Calculated properties

* perovskite SrZrO3 with 2 Y for Zr and 1 O vacancy in 8 formula units, lowest arrangement found, stress-free, space group Pm, pseudocubic axes a ≤ b ≤ c, single domain at 0 K and fixed strain: r2SCAN+rVV10 with PBEsol's Born charges and ε∞ (remark: not checked against measurements; the cell is polar, so this may be a frozen ferroelectric's response) permittivity between fields of ±1 MV/cm (along a) 38.4, polarization induced by 1 MV/cm (along a) 3.31 μC/cm², energy density stored at 1 MV/cm (along a) 1.65 J/cm³
* gaseous InF(NH2), name: amidofluoroindium: G0W0@ωB97X-D3(BJ)//ωB97X-D3(BJ) (remark: not checked against measurements) binding energy of occupied level 13 (counted from the highest, with levels of like energy grouped) 33.9 eV
* bare Ir(111) surface, band of the scissor of CH2 bonded to C and Ir (mixed with the bend of CH bonded to two C and Ru; one mode per cell) at the reacting site after the step Ru(EtCp)2 → C14H17Ru* + H* (Ru(EtCp)2 dissociates at a C-H bond of an ethyl's CH3), slab model with a cell area of 1.0 nm²: rev-vdW-DF2 (remark: not checked against measurements; the product may have lower forms) infrared intensity (per cell, field normal to the surface) 0.1 km/mol
* bare CoSi2(111), ending in a Si-Co-Si trilayer, ordered monolayer of the amine C10H6F17N (R-NH2 → RNH2*, R = 1H,1H,2H,2H-perfluorodecyl), packing density 2.34 molecules/nm², 2 per supercell: rev-vdW-DF2 (remark: this kind of calculation missed its lab check; such changes were mostly too negative) change in work function on coating -1.49 eV
* gas-phase dissociative ionization e⁻ + Co(CO)(NO)(thf) → Co(NO)(thf)⁺ + CO + 2 e⁻, thf: tetrahydrofuran: B2GP-PLYP-D3(BJ)//ωB97X-D3(BJ) (remark: not checked against measurements; a ground state's spin is unsure) thermochemical threshold energy at 0 K 7.25 eV
* tantalum at the Σ5 (310)[001] symmetric tilt grain boundary in bcc tungsten, 1 solute atom per 0.79 nm²: DFT (r2SCAN) (remark: this method missed its lab check) segregation energy from a substitutional site in bulk W (negative if bound) (most stable site) -0.12 eV
* β-Si<sub>3</sub>N<sub>4</sub>(0001) terminated with 6.0 NH<sub>2</sub> and 6.0 NH groups per nm², reaction N-SiH2(NHtBu)* + H → N-SiH2* + tBuNH2 (ligand's removal by a hydrogen atom; following N-H* + SiH2(NHtBu)2 → N-SiH2(NHtBu)* + tBuNH2; the grafted Si is bonded to one NH of the surface), computational cell spanning 1.50 nm^2: r2SCAN+rVV10 (remark: not checked against measurements; no other adsorption site was searched) adsorption energy before reaction (negative if bound) -0.14 eV
* single Ta atom adsorbed on clean NiAl(110): r2SCAN+rVV10 distance to the nearest Ni atom (at the easiest hop's saddle) 2.18 Å, height above the clean surface's outermost atom (at the easiest hop's saddle) 1.65 Å, Bader charge (at the easiest hop's saddle) 0.29 e, magnitude of its Hirshfeld spin moment (at the easiest hop's saddle) 1.69 μB
* oxidation of the Si–Si bond in the silicon cluster model Si(OH)<sub>3</sub>-SiH<sub>2</sub>SiH<sub>3</sub> by HO<sub>2</sub>⁻ in aqueous solution, stepwise oxidation mechanism, 3 additional explicit waters, etchant concentration 1 mol/L: LC-ωPBE-D3(BJ)/SMD//B3LYP-D4 (remark: this method missed its lab check) Gibbs energy barrier at 25 °C (largest rise from the reactants or any minimum reached first) 64.2 kJ/mol, log10 of the Eyring rate per bond in s⁻¹ (25 °C, 1 mol/L of etchant) 1.5
* cubic diamond (C), B in an interstitial position (B<sub>i</sub>), total magnetic moment 0 μB for q = +1 and 1 μB for q = 0, metastable configuration at q = +1: hybrid DFT (HSE06) (remark: such values missed their lab check) relaxation energy (charge +1, from the geometry of charge 0) 0.18 eV, Huang Rhys factor (charge +1, from the geometry of charge 0) 2.2, effective phonon energy (charge +1, along the +1/0 configuration coordinate) 83 meV, relaxation energy (charge 0, from the geometry of charge +1) 0.13 eV, Huang Rhys factor (charge 0, from the geometry of charge +1) 1.8, effective phonon energy (charge 0, along the +1/0 configuration coordinate) 70 meV
* 2H-MoSe<sub>2</sub> (P6<sub>3</sub>/mmc, hexagonal), Ag dopant on a Mo site (Ag<sub>Mo</sub>): hybrid DFT (HSE06) distance from the Ag atom to its nearest neighbour, Se (charge +1) 2.60 Å, displacement of the Ag atom from the lattice site (charge +1) 0.29 Å, distance from the Ag atom to its nearest neighbour, Se (charge 0) 2.48 Å, displacement of the Ag atom from the lattice site (charge 0) 0.39 Å, distance from the Ag atom to its nearest neighbour, Se (charge -1) 2.56 Å, displacement of the Ag atom from the lattice site (charge -1) 0.31 Å
* α-Ga<sub>2</sub>O<sub>3</sub> (R-3c) containing 1.3×10²¹ cm⁻³ substitutional Ge on Ga sites (3.12% site fraction), non-SOC calculation, ordered array of neutral impurities, host at its undoped r2SCAN lattice constants: TASK on r2SCAN geometries (remark: the same calculation in HSE06 missed its lab check) calculated change in the band gap on doping (between the host-like band edges) -0.131 eV